Computed values

We ran PET-OMat-S+D3(BJ) (machine-learned potential) on WAlO4 [C2/m, no. 12] (-0.5% biaxial strain in the (010) plane) (remark: doubtful) and found that its lowest zone-center optical phonon frequency (negative if imaginary) is 148.0 cm⁻¹.
When In2GaAl2Sb5 [I-4m2, no. 119] is calculated with SevenNet-l3i5 (machine-learned potential), the lowest zone-center optical phonon frequency (negative if imaginary) is 31.21 cm⁻¹.
We ran PBEsol on Al2AsPSe6Te2 [P1, no. 1] and found that its lowest zone-center optical phonon frequency (negative if imaginary) is 36.29 cm⁻¹.
When BaPt2Zn2 [I4/mmm, no. 139] (+3.38% shear strain between [100] and [001]) is calculated with r2SCAN, the lowest zone-center optical phonon frequency (negative if imaginary) is 63.85 cm⁻¹.
We ran MACE-MPA-0 (machine-learned potential) on YZrPd2Sb2 [P-3m1] and found that its lowest zone-center optical phonon frequency (negative if imaginary) is 44.30 cm⁻¹.
We ran HISS on Ta2W2Ir [I4/mmm] and found that its lowest zone-center optical phonon frequency (negative if imaginary) is 106.3 cm⁻¹.
We ran PET-MAD-S 1.6 (machine-learned potential) on LiHfRhSi [F-43m, no. 216] and found that its lowest zone-center optical phonon frequency (negative if imaginary) is 181.3 cm⁻¹.
When In3RhGa2 [Immm, no. 71] is calculated with HSE06, the lowest zone-center optical phonon frequency (negative if imaginary) is 30.37 cm⁻¹.
When KLi2SbS4 [I-42m, no. 121] is calculated with r2SCAN, the lowest zone-center optical phonon frequency (negative if imaginary) is 89.33 cm⁻¹, the average high-frequency dielectric constant is 4.118, the isotropically averaged refractive index n(λ → ∞) is 2.029 and the Δn (n_e − n_o) is -0.003.
We ran r2SCAN on Ti4MoWAl6 [C2/m, no. 12] (-0.8% uniaxial strain along [010]) and found that its lowest zone-center optical phonon frequency (negative if imaginary) is 117.0 cm⁻¹.
When CH4 [I-43m] is calculated with rVV10 (remark: doubtful: two programs disagree under rVV10), the lowest zone-center optical phonon frequency (negative if imaginary) is 168.4 cm⁻¹.
When Ba2Cu2Cd2S5 [C2/m, no. 12] is calculated with PET-OMAD-S+D3(BJ) (machine-learned potential), the lowest zone-center optical phonon frequency (negative if imaginary) is 25.94 cm⁻¹.
When Ti2SiSb3 [P-4m2] is calculated with SevenNet-l3i5 (machine-learned potential), the lowest zone-center optical phonon frequency (negative if imaginary) is 69.67 cm⁻¹.
When MoRu2Ni [P4/mmm, no. 123] is calculated with HSE12s, the lowest zone-center optical phonon frequency (negative if imaginary) is 111.0 cm⁻¹.
When rhombohedral elemental selenium [R-3, no. 148] (at 6 GPa) is calculated with rVV10, the lowest zone-center optical phonon frequency (negative if imaginary) is 98.33 cm⁻¹.
When B4 magnesium selenide (+2% biaxial strain in the (0001) plane) is calculated with PBEsol, the lowest zone-center optical phonon frequency (negative if imaginary) is 58.23 cm⁻¹, the average high-frequency dielectric constant is 4.778, the isotropically averaged refractive index n(λ → ∞) is 2.186 and the Δn (n_e − n_o) is 0.038. Experiment gives unstrained MgSe (halite type, Fm-3m) a refractive index of 2.48 (at 589 nm). Experiment gives unstrained MgSe (rock salt, Fm-3m) an electronic permittivity of 5.9.